We ran HSE12s on half-Heusler ErNiSb (ε$_{biax}$ = -1% in the (110) plane) and found that its net spin moment is 1.00 Bohr magnetons per atom. When tetragonal CuGa$_3$Y$_2$Zn$_4$ (space group P$\bar{4}$m2) (ε$_{biax}$ = +2% in the (100) plane, all other strains zero) is calculated with r2SCAN, the theoretical band-gap energy is 0.00 eV. When tetragonal FeGe$_2$Sc$_2$Sn$_4$ (space group I4/mmm) is calculated with PBEsol, the elastic tensor component C$_{44}$ is 23.68 GPa, the Poisson's ratio (Voigt–Reuss–Hill average) is 0.333, the polycrystalline longitudinal sound velocity is 4.260 km/s, the aggregate shear-wave velocity V$_S$ is 2.131 km/s and the Debye characteristic temperature from elastic data is 258.8 K. When orthorhombic C$_5$SiSn$_2$ (space group Pmm2) is calculated with LDA, the near-Fermi-level density of states (DOS, window half-width ≈ 0.2 eV) is 0.248 states/eV per atom.